Crystal, Case, Theory, Remark, Result
dissociation of adsorbed CH3CCHCCH2 into CH3CCHCCH* and H* on Si-terminated NiSi2(111), -, RPBE//rev-vdW-DF2, not checked against measurements, reaction energy with each species adsorbed separately 0.62 eV
dissociation of adsorbed MoF6 into adsorbed MoF5 and F on Mo(110), -, RPBE//rev-vdW-DF2, "this method puts whole depositions too far uphill; an adsorbed state has a lower form, perhaps behind a barrier", reaction energy with each species adsorbed separately -1.62 eV
β-Si3N4(0001) with 6.0 OH and 6.0 NH per nm², "reaction C3H9OSi* + H* → C3H10OSi at a full inhibitor layer of (dimethylamino)trimethylsilane (bound by SiMe3(NMe2) + H* → SiC3H9* + C2H7N; 2.0 per nm²), 1.50 nm² cell", HSE06-D3(BJ)//r2SCAN+rVV10, r2SCAN+rVV10 missed its lab check on layers' densities and losses; the product isn't quite the equation's; the slab has a lower form, reaction energy to the separated products 4.49 eV
"NH2- and H-covered GaN(10-10), each outermost Ga bearing one NH2 and each outermost N one H", "reaction N-H* + N-GaMe2* → (N)2GaMe* + CH4 (later ligand exchange; following N-H* + GaMe3 → N-GaMe2* + CH4; the grafted Ga is bonded to one N and one NH2 of the surface), slab model with a 0.99 nm² lateral cell", rev-vdW-DF2//r2SCAN+rVV10, not checked against measurements, energy change of reaction to the separated products at the most favorable site identified 0.43 eV
cyclo[C(CH2CH3)(SiH3)CHCHCHCH]* → cyclo[C(CH2CH3)(SiH2)CHCHCHCH]* + H* on Ni-terminated δ-Ni2Si(100) (axes b < a < c), -, RPBE//rev-vdW-DF2, not checked against measurements, reaction energy with each species adsorbed separately -0.11 eV
dissociation of adsorbed CH2CH2CHC into adsorbed CHCH2CHC and H on Ir(211), -, r2SCAN+rVV10//rev-vdW-DF2, not checked against measurements, reaction energy with each species adsorbed separately -0.32 eV
the reaction CH3CH2CH2CH3* → CH3CH2CH2CH2* + H* on Al-terminated γ-TiAl(110), -, rev-vdW-DF2, not checked against measurements, reaction energy with each species adsorbed separately 0.21 eV
AlH3Cl(ads) → AlH2Cl(ads) + H(ads) on CoAl(110) with mixed Al/Co termination, -, r2SCAN+rVV10//rev-vdW-DF2, this method puts whole depositions too far uphill; the slab's lower magnetic state isn't used, reaction energy with each species adsorbed separately -1.00 eV
dissociation of SiH2I2* into SiHI2* and H* on the Si-terminated TiSi(210) surface (lattice parameters b < c < a), -, r2SCAN+rVV10//rev-vdW-DF2, not checked against measurements; a bond is so stretched that an adsorbate may be little more than its pieces, reaction energy with each species adsorbed separately -0.12 eV
bare W(110), "reaction HfCp(NMe2)3 → Hf(C5H5)(NMe2)2* + NMe2* (HfCp(NMe2)3 = (cyclopentadienyl)tris(dimethylamido)hafnium), 1.13 nm² cell", RPBE//r2SCAN+rVV10, not checked against measurements, "ΔE_rxn (separated reactants → adsorbed products, surface annealed) -0.21 eV"
the reaction MoI2* → MoI* + I* on Mo/N-terminated β-Mo2N(001), -, r2SCAN+rVV10//rev-vdW-DF2, this method puts whole depositions too far uphill; the program warned about an electronic state, reaction energy with each species adsorbed separately -0.05 eV
amorphous HfO2 film surface with an areal OH density of 6.7/nm², "reaction O-H* + HfCl4 → O-HfCl3* + HCl at a full inhibitor layer of hexanethiol (bound by HexSH + OH* → C6H13S* + H2O; 4.2 per nm²), 1.19 nm² of surface per supercell", r2SCAN+rVV10, not checked against measurements; one patch of a glass that a learned potential made; the separated products may be too high, ΔE_r for non-interacting reactants going to non-interacting products 0.22 eV
hydrogenated amorphous silicon carbonitride (SiCN:H) with 39% H (modelled as Si36N22C28H54), "reaction Si-CH3 + NH3 → Si-NH2 + CH4 of one molecule with one Si-CH3 bond, at one 1.85 Å bond picked for a low product, with the attacked Si bonded to 2 N and 2 C, and the leaving C to 3 H and 1 Si at angles of 108°, 110° and 114° to the bond", r2SCAN on r2SCAN+rVV10 geometries, the same calculation in r2SCAN+rVV10 missed its lab check on reaction energies; the glass is a bond-switching model, "reaction energy (relative to the gas-phase molecule and pristine glass, by-product in the gas phase, negative if exothermic) -1.06 eV"
reaction Rh(hfac)(CO)2* + O* → Rh(hfac)(CO)* + CO2* on Rh(111), hfac: hexafluoroacetylacetonate, rev-vdW-DF2, this method puts whole depositions too far uphill, reaction energy with each species adsorbed separately 1.03 eV
bare NiAl(110) surface, "reaction Mo(CO)6 → Mo(CO)5* + CO*, 0.92 nm² of surface per supercell", rev-vdW-DF2//r2SCAN+rVV10, not checked against measurements, "ΔE_rxn (separated reactants → adsorbed products, surface annealed) -1.49 eV"
dimerized Si(100)-(2×1) surface saturated with one H atom per dimer atom, "reaction Si-H* + Ru(EtCp)(dmpd) → Si-Ru(EtCp)* + Hdmpd (Ru(EtCp)(dmpd) = (2,4-dimethylpentadienyl)(ethylcyclopentadienyl)ruthenium), 1.18 nm² of surface per supercell", rev-vdW-DF2//r2SCAN+rVV10, not checked against measurements, "ΔE, separated reactants → adsorbed products -0.51 eV; ΔE_r for non-interacting reactants going to non-interacting products 1.09 eV; energy of desorption of the volatile product 1.60 eV"
H2_ad → 2 H_ad on Co(0001), -, optB88-vdW//rev-vdW-DF2, not checked against measurements, reaction energy with each species adsorbed separately -0.78 eV
a-SiOCN containing 11 at.% H (Si40O40N18C10H14 cell), "reaction Si-N + H2O → Si-OH + H-N of one molecule with one Si-N bond, for a single 1.75 Å bond selected for a low-lying final state, target Si attached to 2 O and 2 N, leaving N 3-fold coordinated by Si at 125° and 126° to the bond", r2SCAN on r2SCAN+rVV10 geometries, the same calculation in r2SCAN+rVV10 missed its lab check on reaction energies; the glass is a bond-switching model, overall reaction energy from the free gas molecule and guest-free glass to the product (negative if downhill) -1.40 eV
"Ru(10-15) surface reaction cyclo[CH2CH2CH2CHCHCH]* → 1,3-cyclohexadiene* + H*", "chd: 1,3-cyclohexadiene", rev-vdW-DF2, not checked against measurements, reaction energy with each species adsorbed separately -0.47 eV
amorphous phase of Si4O5N2, "reaction Si-N + HF → Si-F + H-N of one molecule with one Si-N bond, for one typical Si–N bond of length 1.71 Å, Si bound to 1 O and 3 N, departing N bound to 3 Si, Si–N–Si angles of 113° and 119° to this bond", PBE0-D3(BJ) on r2SCAN+rVV10 geometries, the same calculation in r2SCAN+rVV10 missed its lab check on reaction energies; a learned potential made the glass; the attacked bond doesn't fully break, overall reaction energy from the free gas molecule and guest-free glass to the product (negative if downhill) 0.42 eV
amorphous TiO2 film surface with an areal OH density of 4.1/nm², "reaction O-H* + Ru(EtCp)2 → O-Ru(EtCp)* + EtCpH (Ru(EtCp)2 = bis(ethylcyclopentadienyl)ruthenium) at a full inhibitor layer of 3-hexyne (bound by hexyne + H* → C6H11*; 2.7 per nm²), less one molecule per cell,, 1.46 nm² of surface per supercell", rev-vdW-DF2//r2SCAN+rVV10, not checked against measurements; one patch of a glass that a learned potential made; the separated products may be too high, ΔE_r for non-interacting reactants going to non-interacting products 1.48 eV
α-cristobalite SiO2(101) with 4.9 single silanols per nm², "etch step (*O)Si(CH3)3 + HF(g) + NH3(g) → *OH + NH3(g) + SiF(CH3)3(g) (HF breaking the last Si-O back bond, with NH3 as the proton's relay), 1.63 nm² cell", r2SCAN+rVV10, not checked against measurements; other bonds change too, ΣE(isolated products) − ΣE(isolated reactants) -0.08 eV; E(adsorbed products) − E(separated reactants) -1.29 eV; energy change on desorption of both gaseous product molecules 1.21 eV
clean (111) facet of Cu, "reaction SiMe2(NMe2)2 → C6H17N2Si* + H* (by C-H scission; SiMe2(NMe2)2 = bis(dimethylamino)dimethylsilane), 0.88 nm² of surface per supercell", r2SCAN+rVV10, not checked against measurements, "ΔE_rxn (separated reactants → adsorbed products, surface annealed) -0.47 eV"
reaction BC* → B* + C* on Al/Ir-terminated IrAl(110), -, r2SCAN+rVV10//rev-vdW-DF2, not checked against measurements, reaction energy with each species adsorbed separately 0.16 eV
decomposition of the SiI adsorbate to I and Si adatoms on silicon-terminated tetragonal WSi2(112), -, optB88-vdW//rev-vdW-DF2, not checked against measurements, reaction energy with each species adsorbed separately -0.46 eV
bare TiN(100) surface, "reaction MoCl5 → MoCl4* + Cl* at a full inhibitor layer of butanal (bound by butanal → C4H7O* + ½ H2; 5.6 per nm²), less one molecule per cell,, 1.78 nm² of surface per supercell", r2SCAN+rVV10, "not checked against measurements; a product has no bond to the surface, and might desorb; its electronic state is in doubt", "ΔE, separated reactants → adsorbed products -2.27 eV"
dissociation of adsorbed CH2CC to adsorbed CHCC and H on Sc/Si-terminated ScSi(010) (unit cell with c < a < b), -, optB88-vdW//rev-vdW-DF2, not checked against measurements; the program warned about an electronic state, reaction energy with each species adsorbed separately 0.17 eV
amorphous WO3 with 4.1 OH per nm² (a model of tungsten's native oxide), "reaction [C4H9S]* + MoCl5 → Cl* + [C4H9S]MoCl4 at a full inhibitor layer of butanethiol (bound by BuSH + OH* → C4H9S* + H2O; 4.1 per nm²), 1.46 nm² cell", HSE06-D3(BJ)//r2SCAN+rVV10, not checked against measurements; a structure isn't fully relaxed; one patch of a glass that a learned potential made; other bonds change too, "ΔE, separated reactants → adsorbed products -0.40 eV"
the reaction SiCl2(CH3)2* → SiCl(CH3)2* + Cl* on Ni(111), -, RPBE//rev-vdW-DF2, not checked against measurements, reaction energy with each species adsorbed separately -0.54 eV
the reaction CH3N(CH3)CH2CH2NCH3* → CH3NCH2CHN(CH3)CH3* + H* on Ni/Si-terminated NiSi(111), -, optB88-vdW//rev-vdW-DF2, not checked against measurements, reaction energy with each species adsorbed separately -0.45 eV
hydroxylated m-ZrO2(-111) slab carrying 4.5 bridging OH per nm², "reaction [C4H9S]* + Hf(NMe2)4 → NMe2* + [C4H9S]Hf(NMe2)3 (Hf(NMe2)4 = tetrakis(dimethylamido)hafnium) at a full inhibitor layer of butanethiol (bound by BuSH + OH* → C4H9S* + H2O; 3.0 per nm²), 1.33 nm² of surface per supercell", rev-vdW-DF2//r2SCAN+rVV10, not checked against measurements, ΔE_r for non-interacting reactants going to non-interacting products 0.71 eV
reaction CuCl* → Cu* + Cl* on Al-terminated θ-CuAl2(001) precovered with 15.7 Al per nm², slab area 1.46 × 10⁻¹⁴ cm² per cell, RPBE//rev-vdW-DF2, this method puts whole depositions too far uphill; the surface itself rearranges; an adsorbed state may be short-lived; it may split as it lands, reaction energy with each species adsorbed separately -0.56 eV